Simulation summary

Task: estimate the HSE06 result for La4GeTeSe2 (P2/m).
Answer: theoretical band gap 0.00 eV

Task: estimate the r2SCAN+U result for Ag2Ni2TeO6 (C2/m).
Answer: formation energy -0.97 eV per atom

Q: What does r2SCAN give for CoNi15Zn4 (P4/mmm)?
A: The states at the Fermi level is 0.65 per eV per atom.

Q: What does r2SCAN+U give for Na2AgCeBr6 (C2)?
A: The band centre from the valence band top (filled shells, Br 4p) is -2.37 eV.

Q: What does r2SCAN give for Y3Ir4Sn4 (Immm)?
A: The unscreened plasma energy of free electrons is 3.27 eV, the least unscreened plasma energy over polarisations is 2.27 eV, the lowest plasmon is 14.82 eV, the sunlight absorbed by an opaque piece is 47 %, the daylight through a 10 nm film is 33 % and the width of hyperbolic range is 0.00 eV.

Task: estimate the r2SCAN result for RbOs2O6 β-pyrochlore.
Answer: sizes of spin moments (with spin-orbit coupling, Os) 0.59 μB

Task: estimate the r2SCAN+rVV10 result for RbKGa2Cl8 (R-3).
Answer: distance to the next valence band 0.00 eV

Q: What does r2SCAN give for MgZr2Ir3 (P4/mmm)?
A: The interband ε2 (3 eV) is 15 and the interband ε2 (5 eV) is 14.

Task: estimate the r2SCAN result for Eu3Mg5Ge5 (Pnma).
Answer: mean Bader charge (Eu) 1.24 e, mean Bader charge (Mg) 1.50 e and mean Bader charge (Ge) -2.24 e

Task: estimate the r2SCAN result for BaSrPd4Ge2 (P-6m2).
Answer: colour CIELAB (L*) 75, colour CIELAB (a*) 0.00, colour CIELAB (b*) 10 and colour CIELAB (C*) 10

Q: What does r2SCAN give for Ba3CuIn (C2/m)?
A: The states at the Fermi level per eV per atom of its element (Ba 5d) is 0.69, the states at the Fermi level per eV per atom of its element (Cu 3d) is 0.035, the states at the Fermi level per eV per atom of its element (In 5s) is 0.040 and the states at the Fermi level per eV per atom of its element (In 5p) is 0.80.

Q: What does r2SCAN+rVV10 give for La2CoC (Immm)?
A: The resistivity times mean free path along worst axis is 133 ×10⁻¹⁶ Ω m².

Q: What does r2SCAN give for TaV5C4 (C2/m)?
A: The plasma frequency is 2.69 eV, the rms Fermi velocity is 2.46 ×10⁵ m/s, the resistivity times mean free path is 18.8 ×10⁻¹⁶ Ω m², the lowest plasma frequency is 2.17 eV, the highest plasma frequency is 2.98 eV and the resistivity times mean free path along best axis is 15.9 ×10⁻¹⁶ Ω m².

Task: estimate the r2SCAN result for Fe3Ge (Pm-3n).
Answer: mean Bader charge (Fe) 0.18 e and mean Bader charge (Ge) -0.55 e

Q: What does r2SCAN give for CaGaAl (P-6m2)?
A: The resistivity times mean free path along worst axis is 22.1 ×10⁻¹⁶ Ω m².

Q: What does r2SCAN give for Ca8P5Br (I-4)?
A: The bulk over shear modulus is 1.57, the longitudinal sound speed is 5.69 km/s, the transverse sound speed is 3.34 km/s, the mean sound speed is 3.70 km/s, the Debye temperature is 381 K and the minimum lattice thermal conductivity is 0.82 W/(m K).

Q: What does r2SCAN give for YMgTiS4 (Imma)?
A: The energy above hull is 69 meV/atom, the cohesive energy is 5.05 eV/atom and the density is 3.08 g/cm³.

Q: What does r2SCAN+rVV10 give for Na3Sc2PuTe6 (C2/m)?
A: The electron mass (at 5° from a) is 6.8 m_e, the electron mass (along b) is 11 m_e and the electron mass (at 5° from the normal to the ab plane) is 48 m_e.

Task: estimate the r2SCAN result for Ba2AgZn3 (Cm).
Answer: width of hyperbolic range 0.00 eV and mean interband ε2 from 800 to 2500 nm 37

Task: estimate the r2SCAN+rVV10 result for Y4PSe2 (R-3m).
Answer: volume 25.3 Å³ per atom

Q: What does r2SCAN give for NiCu3Ga (Cmcm)?
A: The volume is 11.9 Å³ per atom.

Task: estimate the r2SCAN result for Sr2Mg5Zn4 (C2/m).
Answer: reflectance (450 nm) 65 %, reflectance (550 nm) 71 %, reflectance (633 nm) 72 % and reflectance (650 nm) 71 %

Q: What does r2SCAN give for Nb5Ru6In (P2/m)?
A: The field gradient Vzz (In) is -3.56 ×10²¹ V/m², the field gradient's asymmetry (In) is 0.53, the quadrupole coupling size (In) is 66.4 MHz and the highest NQR line (In) is 10.8 MHz.

Task: estimate the r2SCAN+rVV10 shifted to the HSE06 gap result for Cs4Ac3BiS8 (R-3m).
Answer: refractive index at long wavelengths 2.22, electronic permittivity 4.91, refractive index at 589 nm 2.34, birefringence at long wavelengths 0.094, birefringence at 589 nm 0.122 and Abbe number 13

Task: estimate the r2SCAN result for YPt3Ga6 (P2_1/m).
Answer: electrons per atom (filled shells, Y 4d) 2.1, band centre from the Fermi level (filled shells, Y 4d) -2.61 eV, electrons per atom (filled shells, Pt 5d) 8.9, band centre from the Fermi level (filled shells, Pt 5d) -3.98 eV, electrons per atom (filled shells, Ga 4s) 1.1 and band centre from the Fermi level (filled shells, Ga 4s) -7.04 eV

Task: estimate the r2SCAN result for Sc4NiPt2Zn (R-3m).
Answer: formation energy -0.90 eV per atom

Task: estimate the r2SCAN result for Cu8SiS6 (Pmn2_1).
Answer: electron mass (along b) 0.29 m_e, electron mass (along a) 0.31 m_e and electron mass (along c) 0.31 m_e

Q: What does r2SCAN give for Ti2AuB2 (Cmmm)?
A: The absorption of a small sphere in water (400 to 700 nm) is 15 μm²/μm³ and the absorption of a small sphere in water (700 to 1350 nm) is 6.3 μm²/μm³.

Task: estimate the HSE06 + SOC result for Ag2HgGeTeSe3 (Cm).
Answer: hole mass in the heaviest direction 2.8 m_e, hole density of states mass 0.43 m_e and effective density of valence states at 300 K 7.1e+18 per cm³

Task: estimate the r2SCAN result for PbPdP2O7 (Pnma).
Answer: theoretical least direct gap with spin-orbit coupling 0.95 eV

Q: What does r2SCAN+rVV10 give for C14N4Cl4F6 (P-1)?
A: The electrons per atom (filled shells, F 2p) is 5.2 and the band centre from the valence band top (filled shells, F 2p) is -5.16 eV.

Q: What does r2SCAN+rVV10 give for CsRb2Sb2Cl9 (P-3m1)?
A: The nearest neighbours (Sb–Cl) is 2.50 Å, the nearest neighbours (Rb–Cl) is 3.60 Å and the nearest neighbours (Cs–Cl) is 3.72 Å.